According to PBEsol, Mg4S2SeTe (P3m1) (under biaxial strain of -1% in the (0001) plane) has a lattice constant a of 4.164 Å, a lattice constant c of 13.64 Å, a density of 2.984 g/cm³, a mean distance to the nearest neighbour of 2.510 Å, a shortest distance from Mg to its first shell of neighbours of 2.441 Å and a longest distance from Mg to its first shell of neighbours of 2.791 Å.

At the r²SCAN level, OsRuRh8 (P2/m) (under biaxial strain of -3% in the (100) plane) shows a lattice constant a of 4.736 Å, a lattice constant b of 2.605 Å, a lattice constant c of 10.77 Å, a density of 14.07 g/cm³, a mean distance to the nearest neighbour of 2.604 Å and a shortest distance from Os to its first shell of neighbours of 2.605 Å.

At the r²SCAN level, Ti4Ru2NiAl9 (P4mm) (uniaxial [001] strain of +1%) shows a lattice constant a of 3.888 Å, a lattice constant c of 15.65 Å, a density of 4.878 g/cm³, a mean distance to the nearest neighbour of 2.684 Å, a shortest distance from Ni to its first shell of neighbours of 2.629 Å and a longest distance from Ni to its first shell of neighbours of 2.750 Å.

At the r²SCAN level, MgSn4Se5 (R-3m) shows a lattice constant a of 4.184 Å, a lattice constant c of 51.58 Å, a density of 5.695 g/cm³ and a mean distance to the nearest neighbour of 2.940 Å.

At the r²SCAN level, Cr6FeCoB4 (Amm2) (under biaxial strain of +0.8% in the (001) plane) shows a lattice constant a of 4.214 Å, a lattice constant b of 7.160 Å, a lattice constant c of 7.197 Å, a density of 7.187 g/cm³, a mean distance to the nearest neighbour of 2.140 Å and a shortest distance from B to its first shell of neighbours of 2.076 Å.

At the r²SCAN level, CrRu2 (C2/m) (under biaxial strain of -1.2% in the (001) plane) shows a lattice constant a of 9.486 Å, a lattice constant b of 2.637 Å, a lattice constant c of 6.296 Å, a density of 11.06 g/cm³, a mean distance to the nearest neighbour of 2.552 Å and a shortest distance from Ru to its first shell of neighbours of 2.543 Å.

At the r²SCAN+rVV10 level, SnGeSSe (P21/m) (+1% biaxial strain in the (001) plane) shows a lattice constant a of 4.489 Å, a lattice constant b of 3.937 Å, a lattice constant c of 11.15 Å, a density of 5.096 g/cm³, a mean distance to the nearest neighbour of 2.525 Å and a shortest distance from Ge to its first shell of neighbours of 2.427 Å.

According to PBEsol, Hf4FeZn3 (P4/mmm) (spin-polarized, FM) has a lattice constant a of 3.199 Å, a lattice constant c of 13.04 Å, a density of 12.02 g/cm³ and a mean distance to the nearest neighbour of 2.771 Å.